Sc3Pt2Sn3 in P-62m / PET-OMat-S (machine-learned potential) / bulk modulus B0 89 GPa
TiNbWAg in Pmmm / GGA-PBEsol / bulk modulus B0 190 GPa
Rb3LaF6 in C2/m / SevenNet-0 (machine-learned potential) / bulk modulus B0 25 GPa
WVGe2Si2 in Amm2 / GGA-PBEsol / bulk modulus B0 189 GPa
RbCdIrIBr3Cl2 in P1 / GGA-PBEsol / bulk modulus B0 15 GPa
Pd5Pb in R32 / PET-OMat-S (machine-learned potential) / bulk modulus B0 136 GPa
MgAuIn in F-43m / HSE / bulk modulus B0 69 GPa
CdZn4Se3Te2 in Imm2 / Stillinger-Weber (force field) / bulk modulus B0 66 GPa
HfAgIn in P63/mmc / MACE-MPA-0 (machine-learned potential) / bulk modulus B0 103 GPa
ScPdAs in F-43m / vdW-DF-cx / bulk modulus B0 110 GPa
RuPt4 in I4/m / HSE / bulk modulus B0 294 GPa
MgTiRuIr in F-43m / PET-MAD-S 1.6 (machine-learned potential) / bulk modulus B0 173 GPa
In2Al2Sb3As in P-4m2 / GGA-PBEsol / bulk modulus B0 51 GPa
strontium indium sulfide in I422 / GGA-PBEsol / bulk modulus B0 35 GPa
ordered AlP0.2Sb0.8 in R3m / GGA-PBEsol / bulk modulus B0 58 GPa
Nb2IrPd in P4/mmm / SevenNet-0 (machine-learned potential) / bulk modulus B0 208 GPa
LuOs2Al2B in P4/mmm / r²SCAN / bulk modulus B0 175 GPa
SrNiZnAl2 in I4mm / PET-OMat-S (machine-learned potential) / bulk modulus B0 62 GPa
ScMoCr4 in F-43m / PET-OMat-S (machine-learned potential) / bulk modulus B0 194 GPa
LiCuAl2Se4 in I-42m / GGA-PBEsol / bulk modulus B0 56 GPa
Sc2YN3 in Cmcm / PET-OMat-S (machine-learned potential) / bulk modulus B0 173 GPa
AsSI in P21/m / MACE-MPA-0+D3(BJ) (machine-learned potential) (remark: doubtful: the cell is unstable against strain in DFT) / bulk modulus B0 25 GPa
InAl2Te3 in C2/m / HSE06+D3(BJ) / bulk modulus B0 28 GPa
HgSc2Se4 in P-42m / DFT-LDA / bulk modulus B0 30 GPa